Computed values

With r²SCAN+U, we obtain for NiPO4 (Cmcm) a density ρ of 4.03 g/cm^3 and a DOS(E_F) of 0.39 per eV per atom.